DFT-r2SCAN gives interstitial C paired with Ru substituting for Cu in Cu [Fm-3m] (108-site cell, d_pair = 1.84 Å, 4 host neighbors in common, CN(C–Cu) = 5) a relaxation volume difference ΔΩ_rel (pair minus sum of isolated defects) of 0.4 Å^3, a greatest distance moved by a host atom of 0.15 Å, a partial charge on ruthenium from Bader analysis of 0.00 e, a minimum Ru-Cu distance of 2.53 Å, an off-center displacement of Ru of 0.09 Å and a partial charge on carbon from Bader analysis of -0.86 e.
DFT-HSE06 predicts that anion-substituted WZ Al0.67Sc0.33N ([P] = 8.33% of anions) (no applied stress, one SQS realization with cell contents Al32Sc16P4N44, uniformly poled (one domain)) (remark: not checked against measurements) has an e33 of 1.85 C/m2, an e31 of -0.59 C/m2, an e15 of -0.22 C/m2 and an effective e31 of a clamped film of -1.46 C/m2.
DFT-r2SCAN predicts that an unsupported Ø 0.8 nm nanowire with [100] axial orientation, made of TaAs [I4_1md] (10 atoms per unit cell, composition Ta5As5) (remark: not checked against measurements) has an excess energy with respect to bulk at 0 K of 0.863 eV/atom and an excess energy per unit nominal surface area at 0 K of 1.59 J m⁻².
r²SCAN+rVV10//rev-vdW-DF2 gives an adsorbed layer of C2H5 on Al-terminated Al3Ti(110) (slab cell with a surface area of 1.4 nm²) (remark: not checked against measurements; the surface itself rearranges; may be far too high, as forms that rebuild the surface were set aside) an average formation energy per adsorbate with respect to CH4 and H2 gases, 8.6 adsorbates/nm² of 1.74 eV.
LDA + Landauer transport predicts that Mn at the Σ7 (321) symmetric tilt boundary with a [-111] tilt axis in fcc rhodium (on Rh sites, solute coverage 1.23 atoms/nm²) (remark: the same calculation in r2SCAN missed its lab check on pure metals' clean boundaries; what a magnetic solute adds depends strongly on the functional; may not be converged) has a solute-induced increase in specific grain boundary resistance of 0.027 fΩ m², a specific resistance of 0.532 fΩ m², a 1 − T̄ (T̄ = mean electron transmission probability) of 55.0 % and a Landauer conductance per unit cross-sectional area of 1.034 ×10¹⁵ S/m².
DD-PBE0 predicts that a substitutional fluorine impurity (F_O) in low-density (5.24 g cm⁻³) amorphous InGaZnO4 (O site originally coordinated by two Zn at 1.99 and 2.00 Å and two In at 2.05 and 2.16 Å) (remark: a learned potential made the glass; not checked against measurements; one site in one model) has a reaction energy ΔE for V_O (charge 0) + ½F2 → filled site (charge +1) with E_F at the conduction band minimum (negative if favourable) of -3.34 eV and a reaction energy ΔE for V_O (charge +2) + ½F2 → filled site (charge +1) with E_F at the conduction band minimum (negative if favourable) of -4.89 eV.
rev-vdW-DF2 gives Sc substituting for Mo in free-standing monolayer 2H-MoTe2 (remark: such values missed their lab check) a charge-state transition level (−1/−2) referenced to the VBM of 1.14 eV, a charge-state transition level (−1/−2) under the CBM of -0.03 eV and an ε(-1/-2) vs. vacuum of -3.94 eV.
DFT-PBEsol predicts that Al0.67Sc0.33N (wurtzite), Lu content 12.5% of cation sites (zero stress, one Al26Sc16Lu6N48 special quasirandom structure (SQS)) (remark: the same calculation in r2SCAN+rVV10 missed its lab check) has a basal-plane high-frequency permittivity ε_∞,11, 3 ∥ c of 5.74 and an optical dielectric constant along the c-axis of 6.10.
binary-encounter-Bethe (BEB) theory on Hartree-Fock orbitals with an ωB97M-V threshold gives gaseous SiF2(NCO) (name: difluoro(isocyanato)silicon) (remark: not checked against measurements) a total electron-impact ionization cross section at 70 eV of 7.53 Å², a total electron-impact ionization cross section at 100 eV of 7.90 Å², a total electron-impact ionization cross section at 200 eV of 6.99 Å², a total electron-impact ionization cross section at 500 eV of 4.48 Å² and a total electron-impact ionization cross section at 1000 eV of 2.82 Å².
LAK on r²SCAN geometries predicts that a Ga atom (bonded to 6 O; 3.97 Å from the defect) at an O vacancy holding two H (charge 0; as two H on metals; the missing O was bonded to 4 In; nearest metals In at 1.9 Å, In at 2.4 Å, In at 2.6 Å, In at 3.5 Å and In at 3.6 Å) in a-In–Ga–Zn–O with cation ratio In:Ga:Zn = 2:1:1 (remark: such values missed their lab check; a learned potential made the glass; includes a lasting rearrangement of the glass; the sign means little, as η is near 1) has a ⁷¹Ga quadrupole coupling C_Q (eQV_zz/h) of 6.8 MHz.
DFT-r2SCAN predicts that an In atom (bonded to 6 O at 2.10 to 2.31 Å) in a-In–Ga–Zn–O with cation ratio In:Ga:Zn = 1:1:2 (defect-free, melt-quenched sample 6) (remark: such values missed their lab check, which had only other elements; a learned potential made the glass) has a quadrupole coupling constant C_Q of ¹¹⁵In of 317 MHz and an asymmetry parameter of the nuclear quadrupole interaction of 0.10.
ωB97M-V/C-PCM//B3LYP-D4 predicts that the aqueous cleavage of the Si-N bond of Si(NH2)3-NHBH2 (a cluster model of SiBN) by HF2⁻ (3 further explicit waters, etchant at 1 mol/L, associative path) (remark: this method missed its lab check; the change with temperature is unreliable; probably overstates the barrier, as another protonated group would leave first; a lower path may exist; ωB97M-V's Si-N barriers are far below those from measured etch rates) has a base-10 logarithm of the per-bond Eyring rate in s⁻¹ at 80 °C and an etchant concentration of 1 mol L⁻¹ of -0.5.